Calculations on the (010) surface of CdHgS2 [Pmc21] (14.3 Å film) with r2SCAN+rVV10 yield an ionisation energy of 6.1 eV. With DFT-LDA, we obtain for the (100) facet of monoclinic Ba2MgB2S6 [C2/m] (14.9 Å film) an ionisation energy of 4.4 eV. With optPBE-vdW, we obtain for a sheet of Sn4GeSSe9 [Cm] (1 layer) (remark: doubtful) an ionisation energy of 6.1 eV. Calculations on a sheet of hexagonal LaFI2 [P6_3/mmc] (4 layers) with TPSS yield an ionisation energy of 6.5 eV. With GGA-PBEsol, we obtain for a sheet of Mg2SeI2 an ionisation energy of 6.1 eV. Calculations on the (010) facet of monoclinic BiIn3Se6 [P2_1/m] (8.3 Å film) with HSE yield an ionisation energy of 6.4 eV. With HSE, we obtain for the (010) facet of orthorhombic Ba2TiS3Se [Immm] (12.2 Å film) an ionisation energy of 4.9 eV. Calculations on the (100) surface of NaLiTe [P4/nmm] (6.7 Å film) with rMS-RPBEl yield an ionisation energy of 4.6 eV.